Simulation summary

With transition-state theory on optB88-vdW//r2SCAN+rVV10, we obtain for the reaction O-[C3H9Si]* + InMe3 → O-InMe2* + [C3H9Si]Me (InMe3 = trimethylindium) at a full inhibitor layer of (dimethylamino)trimethylsilane (bound by SiMe3(NMe2) + H* → SiC3H9* + C2H7N; 2.5 per nm²), less one molecule per cell, on amorphous HfO2 film surface with an areal OH density of 6.7/nm² (1.19 nm² slab cell, gas phase at 10 Pa) (remark: not checked against measurements; one patch of a glass that a learned potential made; with estimated vibrations) a log10 of the forward rate constant from the adsorbed state (s⁻¹) at 250 °C of -10.4.

With HSE06-D3(BJ)//r2SCAN+rVV10, we obtain for H2 adsorbed on hydroxylated monoclinic ZrO2(-111), with 4.5 bridging OH per nm², carrying the product of Mo(C6H6)2 → Mo(C6H6)* + C6H6 (1.33 nm² cell) (remark: not checked against measurements; the precursor's own reaction is doubtful) an adsorption energy for molecular (undissociated) adsorption, negative if favorable of -0.14 eV.

With transition-state theory on optB88-vdW//r2SCAN+rVV10, we obtain for the reaction Ru(dmbd)(CO)3 → Ru(dmbd)(CO)2* + CO (Ru(dmbd)(CO)3 = tricarbonyl(2,3-dimethylbutadiene)ruthenium) on (111)-oriented TiN terminated by a full monolayer of NH instead of the next plane of nitrogen (0.93 nm² slab cell, gas phase at 10 Pa) (remark: r2SCAN+rVV10 missed its lab check on sticking probabilities; the saddle may be that of another motion) an Arrhenius activation energy of the surface reaction starting from the adsorbed state at 250 °C of 1.45 eV, a log10 of the forward rate constant from the adsorbed state (s⁻¹) at 250 °C of 0.4 and a log10 of the reaction probability per surface collision at 250 °C of -11.2.

Calculations on the reaction [C4H9S]* + TaCl5 → Cl* + [C4H9S]TaCl4 at a full inhibitor layer of butanethiol (bound by BuSH → C4H9S* + ½ H2; 5.7 per nm²) on Ru (0001), bare (1.57 nm² slab cell, gas phase at 10 Pa) with transition-state theory on rev-vdW-DF2//r2SCAN+rVV10 (remark: not checked against measurements; from a constrained structure, not a true saddle; the top may be a constrained point on the way into the layer; with estimated vibrations) yield a log10(net TOF / s⁻¹) at 250 °C, without competing reactions of -19.8, a log10(net TOF / s⁻¹) at 400 °C, without competing reactions of -15.7 and a log10(net TOF / s⁻¹) at 550 °C, without competing reactions of -13.0.

Calculations on the reaction [C6H6N]* + MoCl5 → Cl* + [C6H6N]MoCl4* at a full inhibitor layer of aniline (bound by aniline + OH* → C6H6N* + H2O; 3.9 per nm²) on amorphous Ta2O5 film surface with an areal OH density of 4.7/nm² (1.27 nm² slab cell, gas phase at 10 Pa) with transition-state theory on optB88-vdW//r2SCAN+rVV10 (remark: not checked against measurements; from a constrained structure, not a true saddle; its electronic state is in doubt; one patch of a glass that a learned potential made; the adsorbed precursor is ionized, so this holds only at about one per cell; the slab has a lower form; the top may be a constrained point on the way into the layer; the top of the way in, as none of the reaction's own was located; with estimated vibrations) yield a log10(r_fwd / s⁻¹) per site at 400 °C, reverse reaction neglected of 0.9.

Calculations on the reaction Hf(NMe2)4 → Hf(NMe2)3* + NMe2* (Hf(NMe2)4 = tetrakis(dimethylamido)hafnium) at a full inhibitor layer of aniline (bound by aniline → C6H6N* + ½ H2; 3.0 per nm²) on Rh (111), bare (0.99 nm² slab cell, gas phase at 10 Pa) with transition-state theory on r2SCAN+rVV10 (remark: not checked against measurements; an unconfirmed saddle; r2SCAN+rVV10's magnetism here may be an artefact; the inhibitors move aside, over an unknown barrier; the product can fall back, so it assumes a further step that takes 1 s; with estimated vibrations) yield a log10(net TOF / s⁻¹) at 150 °C, without competing reactions of -14.0, a log10(net TOF / s⁻¹) at 250 °C, without competing reactions of -15.2 and a log10(net TOF / s⁻¹) at 350 °C, without competing reactions of -16.0.

With transition-state theory on rev-vdW-DF2//r2SCAN+rVV10, we obtain for the reaction Si-H* + B2H6 → Si-B2H5* + H2 on hydrogen-passivated Si0.5Ge0.5(100)-(2×1) surface with a single H on every dimer atom (1.22 nm² slab cell, gas phase at 10 Pa) (remark: this method missed its lab check on sticking probabilities; an approximate top, which may be no true saddle; one random arrangement of the alloy; with estimated vibrations) a log10(net TOF / s⁻¹) at 150 °C, without competing reactions of -15.0, a log10(net TOF / s⁻¹) at 250 °C, without competing reactions of -11.8, a log10(net TOF / s⁻¹) at 350 °C, without competing reactions of -9.5 and a log10(net TOF / s⁻¹) at 450 °C, without competing reactions of -7.8.

Calculations on TiI4 adsorbed on a full inhibitor layer of aniline (bound by aniline → C6H6N* + ½ H2; 5.4 per nm²), less one molecule per cell, on bare Cu(111) (1.48 nm² cell) with r2SCAN+rVV10 (remark: not checked against measurements) yield an adsorption energy for molecular (undissociated) adsorption, negative if favorable of -0.47 eV.

With transition-state theory on HSE06-D3(BJ)//r2SCAN+rVV10, we obtain for H2 adsorbed on Si(100)-(2×1), with one H on each dimer atom, carrying the product of Mo(MeCp)(CO)2(NO) → Mo(MeCp)(CO)(NO)* + CO (1.18 nm² supercell) (remark: not checked against measurements) a log10 k_des (k_des in s⁻¹) for desorption of the intact molecule at 150 °C of 12.0, a log10 k_des (k_des in s⁻¹) for desorption of the intact molecule at 250 °C of 12.0, a log10 k_des (k_des in s⁻¹) for desorption of the intact molecule at 350 °C of 12.0 and a log10 k_des (k_des in s⁻¹) for desorption of the intact molecule at 450 °C of 11.9.

With rev-vdW-DF2//r2SCAN+rVV10, we obtain for the reaction HfCl4 → HfCl3* + Cl* at a full inhibitor layer of acetone (bound by acetone → C3H5O* + ½ H2; 4.7 per nm²) on W (110), bare (1.48 nm² supercell) (remark: not checked against measurements) an energy change of reaction from isolated reactants to adsorbed products of -0.16 eV.

With ωB97M-V//r2SCAN+rVV10, we obtain for HfCl4 adsorbed on a full inhibitor layer of butylphosphonic acid (bound by BuPO3H2 + OH* → PC4H10O3* + H2O; 1.4 per nm²), less one molecule per cell, on amorphous WO3 with 4.1 OH per nm² (a model of tungsten's native oxide) (1.46 nm² cell) (remark: not checked against measurements; one patch of a glass that a learned potential made) an adsorption energy for molecular (undissociated) adsorption, negative if favorable of -1.24 eV.

Calculations on the reaction N-H* + HfCp(NMe2)3 → N-Hf(C5H5)(NMe2)2* + HNMe2 (HfCp(NMe2)3 = (cyclopentadienyl)tris(dimethylamido)hafnium) on AlN(0001) with every outermost Al atom capped, 75% by NH2 and 25% by NH3 (1.00 nm² supercell) with HSE06-D3(BJ)//r2SCAN+rVV10 (remark: not checked against measurements; the polar slab has an unscreened field) yield a reaction energy including product desorption, relative to the separated reactants of -0.21 eV.